DFT results

r2SCAN run on sapphire (alumina), Ge(Al)-Y(Al) complex, charge -1, atom: Ge with 6 O at 2.06 to 2.32 Å, part of the defect finished: ground-state Bader charge of Ge = 1.36 e
r²SCAN+rVV10 run on SiMe4 adsorbed on hydroxylated monoclinic HfO2(001), with 7.6 bridging OH per nm², coverage 0.95 per nm², intact finished: distortion energy of the surface on adsorption = 0.02 eV, adsorbate strain energy (distortion/interaction analysis) = 0.01 eV, interaction energy of the deformed adsorbate and surface = -0.56 eV, nonlocal dispersion contribution to the adsorption energy = -0.34 eV
HISS run on zinc selenide, point defect Se(Zn), net spin 0 μB at charge 0 and 1 μB at charge -1 (remark: a lower electronic state was found; such values missed their lab check) finished: structural relaxation energy of the q = 0 state from the atomic positions of the q = -1 state = 1.09 eV, structural relaxation energy of the q = -1 state from the atomic positions of the q = 0 state = 1.14 eV
HSE06-D3(BJ)//r²SCAN+rVV10 run on H-Si(110) surface with each top Si atom singly terminated, etch step F2(g) → F (on a further Si and its neighbour Si) + F (on the site's own Si), with the surface's Si-Si parted (the first reaction of F2 near the Si-Si chain bond of (*Si)(*SiH)SiF2; once the site has reacted with 1 HF), 1.25 nm² cell (remark: not checked against measurements; its electronic state is in doubt) finished: adsorption energy ΔE_ads of the unreacted species (more negative = more strongly bound) = -0.05 eV
RPBE//r²SCAN+rVV10 run on bare α-quartz SiO2(0001), closed by siloxane bridges, reaction Sn(NMe2)4 → Sn(NMe2)3* + NMe2* (dissociative adsorption), 1.44 nm² cell (remark: not checked against measurements) finished: E_ads of the unreacted molecule (negative = bound) = 0.70 eV
PBEsol ΔSCF on r²SCAN+rVV10 geometries run on bare W(110) surface, Cl atom (bonded to 3 W of the surface; one of 2 alike) of reacted WCl6 (split into Cl4W (on W) and 2 × Cl (on W)), coverage 0.88 per nm² (remark: its lab check passed, but had no case like this; other products may be lower) finished: Cl 2p3/2 binding energy (referenced to the Fermi level, calibrated to one measured line) = 199.62 eV
r2SCAN run on ZrSiO4 (I41/amd), F on O's site next to P on Si's site, charge 0, Cs symmetry, atom: the defect's P, with 3 O and 1 Si as neighbours finished: largest eigenvalue of the on-site force-constant matrix (all other atoms held fixed) = 58.3 eV/Å², middle eigenvalue of the on-site force-constant matrix with all other atoms held fixed = 38.1 eV/Å², minimum principal value of the onsite force-constant tensor Φii (all other atoms clamped) = 37.4 eV/Å²
ωB97M-V//ωB97X-D3(BJ) run on gaseous CoCp(NCMe), name: (acetonitrile)(cyclopentadienyl)cobalt (remark: a ground state's spin is unsure; spin-contaminated) finished: energy change on structural relaxation of the anion after vertical electron attachment = -0.63 eV
r²SCAN ΔSCF run on amorphous In-Ga oxide (In:Ga = 1:5), Ga atom (neighbours O at 1.81, 1.89 and 1.89 Å; H at 1.59 Å; nearest metal Ga at 3.12 Å; 1.59 Å from the defect) at an O vacancy holding one H (charge +1; as H on metal; the missing O was bonded to 3 Ga; nearest metals Ga at 1.8 Å, Ga at 1.9 Å, Ga at 2.2 Å, Ga at 3.6 Å and Ga at 3.8 Å) (remark: not checked against measurements; a learned potential made the glass; without the cell's charged background, about 0.2 eV higher per unit of positive charge) finished: Ga 2p core-level binding energy shift relative to the Ga average in the defect-free film = 0.22 eV
rev-vdW-DF2 run on reaction H2* → 2 H* on Ni/Si-terminated NiSi(010) (axes b < a < c) finished: breaking H–H bond length in the transition state = 1.38 Å, magnitude of the imaginary frequency at the transition state in the rigid-slab approximation = 795 cm-1, net charge on the adsorbate at the saddle point (Bader partitioning) = -0.20 e, ZPE correction to the forward barrier = -0.09 eV
r2SCAN run on zinc-blende ZnS (F-43m), Al(Zn)-H(i) complex, charge 0, C3v symmetry, local vibrational mode: the 2nd highest of 5, a bend or wag of H across its bond to Al, 2-fold degenerate finished: harm. freq. = 906 cm-1, harmonic wavenumber for a supercell of 64 lattice sites with single-k-point sampling = 911 cm-1, harmonic LVM frequency ω after D-for-H substitution at the defect = 651 cm-1
r2SCAN run on Hf0.5Zr0.5O2 (polar orthorhombic Pca2₁) doped with Ba on 3.12% of the cation sublattice and charge-balanced by vacancies on 1.56% of O sites, (001) film at +2% biaxial strain, one quasi-random Zr16Hf15BaO63 cell, uniform polarization reversal with oxygen crossing the cation planes, through Pbcm (remark: not checked against measurements) finished: ΔEsw (switching barrier) = 168.4 meV per formula unit, energy difference between the reversed and initial states at fixed dopant positions = 1.2 meV per formula unit, half of the polarisation reversal 2P_s along the c-axis = 70.1 μC/cm2